GGA-PBEsol gives Al2AsBi in C222, No. 21 a lowest optical phonon at the zone centre (negative if imaginary) of 46.61 cm⁻¹, a mean lattice thermal conductivity at 300 K of 11.45 W/(m K) and a mean lattice thermal conductivity at 300 K with a single isotope of each element of 11.45 W/(m K).
r2SCANh gives AlCu2GaOSe3 in P1, No. 1 a calculated band gap of 1.21 eV.
GGA-PBEsol gives Ba5Bi2OTe in P4/mmm, No. 123 a calculated band gap of 0.37 eV.
HSE gives LaNiSr2 in P4mm, No. 99 (remark: doubtful: it includes the strain energy of another functional's geometry) a formation energy of 0.02 eV per atom.
r²SCAN predicts that B2BaO6Si in R-3, No. 148 has a lowest optical phonon at the zone centre (negative if imaginary) of 119.8 cm⁻¹, a mean lattice thermal conductivity at 300 K of 7.916 W/(m K), a lattice thermal conductivity across the c axis at 300 K of 10.39 W/(m K), a lattice thermal conductivity along the c axis at 300 K of 2.972 W/(m K) and a mean lattice thermal conductivity at 300 K with a single isotope of each element of 7.985 W/(m K).
GGA-PBEsol predicts that LaO2 in C2/m has a volume of 15.1 Å³ per atom.
PET-OMat-S+D3(BJ) (machine-learned potential) gives GaInN5Y3 in Imm2, No. 44 a lowest optical phonon at the zone centre (negative if imaginary) of -191.6 cm⁻¹.
HSE gives SnSe2 (tin diselenide) in R-3m, No. 166 a calculated band gap of 0.99 eV. Measurements on SnSe2 (P-3m1) find a band gap of 1.0 eV.